| compound | case | theory | remark | emission FWHM at 0 K for electron capture in charge state +1 [eV] | FWHM at 0 K of the luminescence from hole capture by a centre of charge 0 [eV] |
|---|---|---|---|---|---|
| c-silicon | (Cr_i + In_Si) complex, total spin moment of 4 μB in the +1 charge state and 5 μB in the 0 charge state | r2SCAN | such values missed their lab check | 0.08 | 0.07 |